DFT results

compound & space group & case & theory & remark & result \\
\hline
Re & P6$_{3}$/mmc & P_Re at the (0001) I2 stacking fault & r²SCAN & - & QTAIM charge of P in the site adjacent to the fault plane -0.62 e; nearest-neighbour distance of P at the site closest to the fault plane 2.763 Å; net atomic charge of P from Bader analysis, far from the fault -0.67 e; nearest-neighbor distance of P far from the fault 2.727 Å; V$_{rel}$ (far from the fault) -2.0 Å³ \\
β-N$_{4}$Si$_{3}$ & - & P$_{N}$, charge +2, on the N site with 3 Si at 1.73 Å, atom: P with 1 N at 1.85 Å and 3 Si at 2.19 Å, part of the defect & r²SCAN & - & net Bader charge on P in the ground state -0.80 e \\
α-GaN & - & (P$_{N}$–Vac$_{N}$) defect complex, charge +3, atom: P with 4 Ga at 2.17 to 2.25 Å, part of the defect & r²SCAN & - & net Bader charge on P in the ground state -0.99 e \\
bare InP(110) & - & surface P atom (bonded to 3 In, and to Mo of the adsorbate; 0.4 Å below the adsorbate-free surface's top heavy atom) beside the adsorbed product of the step MoO2Cl2 → MoO2Cl* + Cl*, coverage 0.68 per nm² & r²SCAN on r²SCAN+rVV10 geometries & the product may have lower forms & P Bader charge (ground state) -0.85 e; q$_{Bader}$(P) with the core hole (hole charge included) -0.89 e \\
clean (111) surface of rhodium & - & P atom (in HP; bonded to H, and to 3 Rh of the surface) of reacted PH3 (split into HP (on Rh) and 2 × H (on Rh)), adsorption density 1.01 nm⁻² & r²SCAN on r²SCAN+rVV10 geometries & other products may be lower & P Bader charge (ground state) 0.66 e; q$_{Bader}$(P) with the core hole (hole charge included) -0.15 e; core-hole-induced increase in the adsorbate's Bader electron count (overestimates CT) 1.35 \\
clean, distorted cubic TaN(100) surface & - & P atom (bonded to 3 H, and to Ta of the surface) of intact adsorbed PH3, adsorption density 0.65 nm⁻² & r²SCAN on r²SCAN+rVV10 geometries & the thin slab distorts; the surface is metastable, as it has a lower form & P Bader charge (ground state) 1.43 e; q$_{Bader}$(P) with the core hole (hole charge included) 0.18 e; core-hole-induced increase in the adsorbate's Bader electron count (overestimates CT) 0.84 \\
Cu & Fm$\bar{3}$m & bound vacancy–phosphorus pair, P coordinated by 12 Cu & r²SCAN & - & Bader charge on P -0.54 e; P Bader volume 14.8 Å³ \\
2H-Se$_{2}$W & P6$_{3}$/mmc & (O$_{Se}$–P$_{Se}$) defect complex, 2H polytype, at the measured lattice, charge -1, atom: P with 3 W at 2.44 Å and 1 O at 2.81 Å, part of the defect & r²SCAN & - & net Bader charge on P in the ground state -0.57 e \\